First-principles data

Li<sub>3</sub>TaSe<sub>2</sub>Te<sub>2</sub> [Cmm2, orthorhombic] was studied in GGA-PBEsol (remark: without LO-TO splitting), where its highest-frequency Γ mode without LO–TO splitting equals 388 cm^-1.

Within PET-OMat-S+D3(BJ) (machine-learned potential), LiTiRuBi [F-43m, cubic] (remark: without LO-TO splitting) is found to have a highest-frequency Γ mode without LO–TO splitting of 390 cm^-1.